Within HSE, a pair made of hydrogen at an interstitial site and aluminum replacing zirconium in monoclinic ZrO2 (space group #14) (charge -1, spin 1/2, about C1 symmetry, nucleus: Zr with 7 O at 2.08 to 2.41 Å, with the most spin) (remark: this charge is never the stable one) is found to have a net spin on the atom (in its Voronoi cell) of 0.358 electrons, a net s spin on the atom (in its PAW sphere) of 0.029 electrons and a net d spin on the atom (in its PAW sphere) of 0.269 electrons.
Within GGA-PBEsol, polar orthorhombic (Pca21) HfO2 with Ti on 6.25% of the cation sites ((111) film at -2% biaxial strain, one quasi-random Hf30Ti2O64 cell, uniform polarization reversal through the tetragonal structure) (remark: the same calculation in r2SCAN+rVV10 missed its lab check; real films switch at far lower fields) is found to have an intrinsic coercive field from the path's steepest slope (forward) of 12.4 MV/cm and an intrinsic coercive field from the path's steepest slope (backward) of 11.2 MV/cm.
Within r²SCAN, an O atom (bonded to 3 In, 1 Ga and 1 Zn; 3.43 Å from the defect) at an O vacancy holding one H (charge -1; as H on metal; the missing O was bonded to 4 In; nearest metals In at 2.1 Å, In at 2.1 Å, In at 2.5 Å, In at 2.6 Å and In at 2.8 Å) in amorphous In-Ga-Zn oxide (In:Ga:Zn = 3:1:1) (remark: not checked against measurements; a learned potential made the glass; it may ionize in a larger cell; metals trap two of the electrons, and in HSE06 such forms are almost never as stable as charge +1; without the cell's charged background, about 0.2 eV higher per unit of positive charge; with the core hole its sign may differ) is found to have an initial-state O 1s binding-energy shift (relative to its element's mean in the defect-free film) of 0.01 eV and an initial-state O 1s binding-energy shift (relative to the same atom without the defect) of -0.08 eV.
an O vacancy with added F near the interface of amorphous Al2O3 on amorphous SiO2 (5.2 Å into the amorphous Al2O3 from interface 1) was studied in HISS (remark: one site in one model; a nearby site is lower; a lower state of another sort isn't counted; includes a wider rearrangement of the stack; a lower structure may be missing; not checked against measurements), where its binding energy (positive if bound) relative to a free F atom (Fermi level at the VBM of amorphous Al2O3) equals 2.58 eV and its binding energy (positive if bound) relative to a free F atom (Fermi level at mid-gap of amorphous Al2O3) equals 5.83 eV.
An O atom (neighbours Ga at 1.96 Å (which has 3 O), Ga at 2.06 Å (5 O), In at 2.16 Å (5 O), Zn at 2.16 Å (5 O); 4.1 Å from the defect) at an O vacancy holding one H (charge 0; as H on metal; the missing O was bonded to 2 Ga and 1 Zn; nearest metals Ga at 1.7 Å, Zn at 1.9 Å, Ga at 2.3 Å, Zn at 3.0 Å and In at 3.4 Å) in amorphous indium gallium zinc oxide with an atomic ratio of In:Ga:Zn = 2:1:2 was studied in r²SCAN (remark: a learned potential made the glass; it may ionize in a larger cell; this form is never the stable one in HSE06), where its net s spin on the atom (in its PAW sphere) equals 0.008 electrons and its net p spin on the atom (in its PAW sphere) equals 0.043 electrons.
Within CCSD(T)//ωB97X-D3(BJ), the gas-phase dissociative electron attachment e⁻ + OsO3F2 → OsO2F2 + O⁻ (remark: not checked against measurements; some of this molecule's thresholds have a large triples correction) is found to have a thermochemical threshold energy at 0 K of 2.24 eV.
Within RPBE//r²SCAN+rVV10, the reaction O-H* + WCl5 → O-WCl4* + HCl (first ligand exchange) on hydroxylated monoclinic HfO2(-111), with 2.3 terminal OH and 2.3 bridging OH per nm² (1.31 nm² cell) (remark: not checked against measurements) is found to have a reaction energy (from the separated reactants to the separated products) of -0.71 eV, a reaction energy (from the separated reactants to the adsorbed products, before desorption) of -0.74 eV and a desorption energy of the gaseous product of 0.03 eV.
Within HSE06 on r²SCAN geometries, an O atom (bonded to 1 In, 2 Ga and 1 Zn; 2.82 Å from the defect) at interstitial H (charge -1; as H on metal; nearest metals In at 1.9 Å, In at 2.1 Å, Ga at 2.8 Å, In at 3.0 Å and Ga at 3.0 Å) in amorphous indium gallium zinc oxide with an atomic ratio of In:Ga:Zn = 1:4:1 (remark: such values missed their lab check; a learned potential made the glass; usually not the lowest form at this charge; the sign means little, as η is near 1) is found to have a quadrupole coupling C_Q of ¹⁷O of -3.24 MHz.
Within RPBE//rev-vdW-DF2, Al(CH3)2Cl* → Al(CH3)2* + Cl*, Al/Ni-terminated NiAl(110), 3.0 Me-amd nm⁻² precoverage (1.64 nm² cell, Me-amd: N,N'-dimethylacetamidinate) (remark: it binds differently on the clean surface; the clean surface's cell may differ in width) is found to have an energy of the transition state less that on the clean surface, both relative to the gas of 3.29 eV.
Within HSE, a C atom (bonded to 3 C at 1.55 to 1.57 Å; 0.5 Å from the defect's centre; 6.6 Å into the 4H-SiC from the interface at the C face (000-1) of 4H-SiC) at a Si vacancy (charge +1; spin moment 1 μB; 6.4 Å into the 4H-SiC from the interface at the C face (000-1) of 4H-SiC) in a stack of SiO2 on the polar faces of 4H-SiC (remark: one small model of the interface; atoms move off their sites) is found to have an intrinsic-atomic-orbital (IAO) charge of C (ground state) of -0.04 e.
ZrCp(NMe2)3 adsorbed on fluorinated rutile SnO2(110), with 4.7 terminal F and 4.7 bridging F per nm² (coverage 0.78 per nm², intact) was studied in rev-vdW-DF2//r²SCAN+rVV10 (remark: not checked against measurements; the gap nearly closes, so it's sensitive to the cell and method; a lower structure may have been missed; depends on the slab's thickness; at best metastable, as a reacted form is lower in r2SCAN+rVV10), where its adsorption energy (negative if bound) equals -2.20 eV.
Within PBEsol (partly with r²SCAN force constants) + T-matrix and Boltzmann transport, tantalum at an interstitial site in 4H-SiC (4H polytype, charge +3, no free-carrier scattering, 1e20 defects/cm³, averaged over directions) (remark: the same calculation in r2SCAN missed its lab check on dopants that give free carriers; the defect's scattering is probably a little low; from a small supercell, whose images affect the defect strongly) is found to have a reduction of the lattice thermal conductivity at 300 K of 78 % and an added thermal resistivity at 300 K of 8.4 m K/kW.
Within HSE, a pair made of a gallium vacancy defect and a zinc-on-gallium antisite defect in InGaZnO4 (space group #10) (with its cations ordered, net spin 4 μB at charge +2 and 3 μB at charge +1) (remark: the same atoms are lower as another defect) is found to have a mass-weighted displacement ΔQ between the charge states (+2/+1) of 2.58 amu^½ Å and a largest displacement of an atom between the charge states (+2/+1) of 0.14 Å.
Interstitial N in Mg3CdTe4 (space group P-43m) (an ordered alloy) was studied in HSE (remark: a lower state may be missing; spin-orbit coupling matters here, and is left out; the host's gap may be too narrow; this method missed its lab check), where its transition level above valence band (+1/0) equals 0.64 eV, its transition level below conduction band (+1/0) equals 2.11 eV, its transition level above valence band (0/-1) equals 1.30 eV and its transition level below conduction band (0/-1) equals 1.45 eV.
Within binary-encounter-Bethe (BEB) theory on G0W0 levels//ωB97X-D3(BJ), gaseous Y(NH2) (name: amidoyttrium) (remark: not checked against measurements) is found to have a peak total electron-impact ionization cross section of 9.86 Å² and an electron energy at the peak of the ionization cross section of 49 eV.
Within r²SCAN, an O atom (bonded to 3 In and 1 Zn; 2.61 Å from the defect) at an O vacancy holding one H (charge +1; as H on metal; the missing O was bonded to 3 In and 1 Ga; nearest metals In at 2.3 Å, In at 2.4 Å, Ga at 2.4 Å, In at 2.5 Å and Ga at 2.8 Å) in amorphous indium gallium zinc oxide with an atomic ratio of In:Ga:Zn = 2:3:1 (remark: such values missed their lab check; a learned potential made the glass) is found to have a quadrupole coupling C_Q of ¹⁷O of -3.26 MHz and a field-gradient asymmetry η of 0.36.
An In atom (neighbours O at 2.08, 2.15, 2.22, 2.24 and 2.62 Å; nearest metal In at 3.13 Å; 3.65 Å from the defect) with the most spin in its sphere at an O vacancy (charge +1; the missing O was bonded to 3 In; nearest metals In at 2.2 Å, In at 2.3 Å, In at 2.8 Å, Zn at 3.6 Å and In at 3.7 Å) in amorphous indium gallium zinc oxide with an atomic ratio of In:Ga:Zn = 10:1:1 was studied in HSE06 on r²SCAN geometries (remark: a learned potential made the glass; it may ionize in a larger cell; this form is never the stable one in HSE06), where its net s spin on the atom (in its PAW sphere) equals 0.110 electrons, its net p spin on the atom (in its PAW sphere) equals 0.052 electrons and its net d spin on the atom (in its PAW sphere) equals 0.005 electrons.
4-atom Bi cluster on the Pt(111) surface (lowest form found, unreacted with the surface) was studied in r²SCAN+rVV10 (remark: this method missed its lab check; a larger cell may hold a lower, longer shape; the program warned about an electronic state), where its energy to detach one atom as an isolated adatom equals -0.38 eV.
Within HSE06 on r²SCAN geometries, an O atom (bonded to 2 Ga and 2 Zn; 2.85 Å from the defect) at an O vacancy holding one H (charge -1; as H on metal; the missing O was bonded to 3 Ga; nearest metals Ga at 1.6 Å, Ga at 2.1 Å, Ga at 2.2 Å, Zn at 3.2 Å and Ga at 3.6 Å) in amorphous Ga-Zn oxide (Ga:Zn = 5:1) (remark: such values missed their lab check; a learned potential made the glass; metals trap two of the electrons) is found to have a quadrupole coupling C_Q of ¹⁷O of 2.97 MHz.
the reaction Al(CH3)3* → Al(CH3)2* + CH3* on Al-terminated RuAl(100) precovered with 2.5 Me-amd per nm² (1.61 nm² cell, Me-amd: N,N'-dimethylacetamidinate) was studied in harmonic transition-state theory on optB88-vdW//rev-vdW-DF2 (remark: the same calculation in rev-vdW-DF2 missed its lab check on clean surfaces' barriers; the layer rearranges into a higher form than its reference, and a lower one may exist; any barrier to entering the layer is left out), where its log10 of the reaction probability per collision from the gas (300 °C, if the layer doesn't block it) equals -5.6.
Cr on Ga's site in zinc-blende GaP (space group F-43m) (charge -2, spin 5/2, about Td symmetry, nucleus: Ga with 4 P at 2.36 to 2.37 Å, 5.44 Å from the atom with the most spin, mean of 6 alike) was studied in r²SCAN on HSE06 geometries, where its net spin on the atom (in its Voronoi cell) equals 0.001 electrons.
the reaction cyclo[CH2CH2CH2CHCH2CH2CHCH]* → cod* + H* on Ir(100) (cod: 1,5-cyclooctadiene) was studied in RPBE//rev-vdW-DF2 (remark: not checked against measurements), where its reaction energy (each species adsorbed separately) equals -0.45 eV.
Within harmonic transition-state theory on rev-vdW-DF2, the reaction TiCpCl3* + Si* → TiCpCl2* + SiCl* on Si/Ti-terminated Ti5Si3(0001) (remark: this method missed its lab check on barriers; the program warned about an electronic state) is found to have a log10 of the forward rate constant in s⁻¹ (200 °C, per site at unit coverages) of -2.7, a log10 of the forward rate constant in s⁻¹ (300 °C, per site at unit coverages) of -0.1 and a log10 of the forward rate constant in s⁻¹ (400 °C, per site at unit coverages) of 1.8.
a single manganese atom substituted into the ruthenium lattice 0.3 Å beneath the (10-11) face was studied in rev-vdW-DF2 (remark: this method missed its lab check on pure metals), where its substitution energy (Mn taken from a free Mn atom, Ru returned to solid Ru) equals -4.06 eV and its segregation energy (from the like site 4.4 Å deep, negative if this site is favored) equals -0.18 eV.